- SrCO3 (Imm2), lattice fixed to that of BaCO3: DSH calculated Eg 8.2 eV
- BaBi2ZrO6 (R-3), at 1.5 GPa: LDA calculated Eg 2.4 eV
- lead tin oxide Pb3SnO (Pm-3m): MACE-MPA-0 (machine-learned potential) aggregate compressional wave velocity VP 3.012 km/s, aggregate shear-wave velocity VS 1.341 km/s, Debye temperature from elastic constants 151.9 K
- TiCoGe (P-62m): WC spin polarization near the Fermi level 7.19 %, largest local magnetic moment (spin contribution) 0.153 Bohr magnetons
- Sr-Pt-Al compound SrPtAl2 (R3m): WC (remark: doubtful: it includes the strain energy of another functional's geometry) formation energy from the elements -0.7 eV/atom
- Nb-Ru-Al compound NbRu2Al (Fm-3m), (001) in-plane biaxial strain of +1.5%: HSE06 (remark: without LO-TO splitting) top zone-centre optical mode 312 cm⁻¹
- indium aluminum nitride InAl3N4 (P3m1): r²SCAN mean atomic volume 12 Å³ per atom
- SrAu2GeS2Se2 (C2): r²SCAN calculated density 6.145 g/cm³, average nearest-neighbour interatomic distance 2.397 Å, lattice constant a 10.93 Å, cell length b 6.511 Å, lattice parameter c 7.655 Å, ⟨dNN⟩ (Au site, 5-fold coordination) 2.864 Å
- strontium calcium magnesium selenide SrCa3Mg2Se6 (C2): r²SCAN average ε∞ 5.297, polarization-averaged long-wavelength refractive index 2.301
- CsRbLi2TiSe4 (P2): PET-OMAD-S+D3(BJ) (machine-learned potential) lowest zone-center optical phonon frequency (negative if imaginary) 38.28 cm⁻¹
- MgZnC2N4 (R-3m), superlattice with 1/1 periodicity: PBEsol birefringence Δn (ne − no) 0.654
- Ba3GeSe5 (I4/mcm): MACE-MPA-0+D3(BJ) (machine-learned potential) second-order elastic constant C44 29.19 GPa, Poisson's ratio (Voigt–Reuss–Hill average) 0.260, aggregate compressional wave velocity VP 3.358 km/s, aggregate shear-wave velocity VS 1.912 km/s, Debye temperature from elastic constants 202.9 K